Computed values

crystal & symmetry & theory & remark & result \\
\hline
trigonal NaLi2ScP2 & P-3m1 & PBEsol & without LO-TO splitting & highest zone-center phonon 494 cm⁻¹ \\
rhombohedral Sr2CuZn & R3m & PBEsol & - & bulk modulus 23 GPa \\